Within vdW-DF-cx, the (100) face of BaTiNiAs₂ (No. 119) (slab thickness = 6.0 Å) is found to have a magnetic moment of 0.17 μB per atom. Within r2SCAN+rVV10, the (10-10) surface of V5Cr (P63/mmc) (4.3 Å film) is found to have a surface energy of 2.99 J/m². The (10-10) surface of Zr3PtNi2Zn3 (P-62m) (6.0 Å film) was studied in r²SCAN, where its mean distance to the nearest neighbour equals 2.524 Å, its distance between the film's outermost nuclei equals 4.522 Å and its shortest distance between two atoms equals 2.440 Å. The (110) surface of Co3Cu (P4/mmm) (8.7 Å film) was studied in r²SCAN (remark: doubtful: it includes the strain energy of another functional's geometry), where its surface energy equals 2.24 J/m².